{"formula": "Sc5Si3", "sg": "P63/mcm", "case": "r2SCAN structure", "xc": "LAK", "Sharvin conductance per unit area through the (0001) plane [×10¹⁵ S/m²]": 0.237, "Sharvin conductance per unit area through the (10-10) plane [×10¹⁵ S/m²]": 0.222, "Sharvin conductance per unit area through the (11-20) plane [×10¹⁵ S/m²]": 0.219, "Sharvin conductance per unit area through the (10-11) plane [×10¹⁵ S/m²]": 0.240}
{"formula": "surface reaction CH3NC_ads → CH2NC_ads + H_ads on IrAl(110), Al/Ir termination", "xc": "rev-vdW-DF2", "stretched C-H bond length in the TS geometry (bond breaking) [Å]": 1.99, "magnitude of the TS imaginary frequency with the slab atoms held fixed [cm⁻¹]": 190, "transition-state net Bader charge of the adsorbate [e]": -0.30, "zero-point energy correction to the forward activation energy [eV]": -0.19}
{"formula": "[Zn(C3H2O4)(H2O)4](aq)", "case": "octahedral, singlet, ligand bound by 2 carboxyl O; ligand, in any protonation state: malonate", "xc": "B3LYP-D4/C-PCM with 12 explicit outer waters", "mean zinc–carboxyl oxygen bond length [Å]": 2.073, "average Zn–O distance to the coordinated water molecules [Å]": 2.151, "number of solute–outer water hydrogen bonds with the solute as donor": 8, "number of H-bonds accepted from outer-shell waters": 6}
{"formula": "one added water molecule (whole or as two hydroxyls) in amorphous In-Ga oxide (In:Ga = 1:2)", "case": "at a site beside a void where it rests at charge 0 as two hydroxyls, with O bonded to Ga at 1.84 Å, Ga at 1.94 Å, and O bonded to Ga at 1.93 Å, Ga at 2.01 Å, Fermi level at the conduction band minimum, against water vapour", "xc": "DD-PBE0", "remark": "a learned potential made the glass; not checked against measurements, and a related check on crystals missed; without dispersion; one site in one model", "formation energy of the defect in the 0 charge state [eV]": -1.10}
{"formula": "α-quartz SiO2(0001) with 9.7 geminal silanols per nm²", "case": "recoil ejection of Si(OH)2 from the surface, Si(OH)2 launched as a whole with 17.04 eV along the outward normal, its Si having 2 bonds to surface O and lying 1.00 Å below the outermost atom, 1.44 nm² surface cell, T = 0 K, single trajectory", "xc": "r2SCAN molecular dynamics", "remark": "may be off, as the trajectory didn't conserve energy well", "change in potential energy ΔU at t = 183.05 fs [eV]": 11.43, "change in potential energy ΔU at t = 254.7 fs [eV]": 12.50, "change in potential energy ΔU at t = 310.47 fs [eV]": 11.25}
{"formula": "amorphous In-Ga-Zn oxide (In:Ga:Zn = 5:1:3)", "case": "O atom (bonded to 2 In and 1 Ga; 3.46 Å from the defect) at an O vacancy holding one H (charge +1; as H on metal; the missing O was bonded to 2 In, 1 Ga and 1 Zn; nearest metals In at 2.0 Å, In at 2.2 Å, Zn at 2.5 Å, Ga at 2.8 Å and Zn at 3.6 Å)", "xc": "LAK on r2SCAN geometries", "remark": "such values missed their lab check; a learned potential made the glass; the structure isn't a minimum in HSE06", "¹⁷O quadrupole coupling C_Q (eQV_zz/h) [MHz]": 4.89}
{"formula": "clean Ru(0001)", "case": "reaction [C4H9S]* + AlMe3 → Me* + [C4H9S]AlMe2* (AlMe3 = trimethylaluminium) at a full inhibitor layer of butanethiol (bound by BuSH → C4H9S* + ½ H2; 5.7 per nm²), less one molecule per cell,, A = 1.57 nm² per cell", "xc": "rev-vdW-DF2//r2SCAN+rVV10", "remark": "not checked against measurements", "E(adsorbed products) − E(separated reactants) [eV]": -0.73}
{"formula": "an O vacancy near the interface of amorphous HfO2 on monolayer WSe2", "case": "2.0 Å into the amorphous HfO2 from interface 1", "xc": "HSE06+D3(BJ)", "remark": "one site in one model; one charge is only metastable; the defect moves or rebonds away from this site; includes a wider rearrangement of the stack; a lower structure may be missing; this method missed its lab check", "Fermi level at the +2/+1 charge-state crossover, relative to the monolayer WSe2 VBM [eV]": 2.08, "Fermi level at the +2/0 charge-state crossover, relative to the monolayer WSe2 VBM [eV]": 1.84}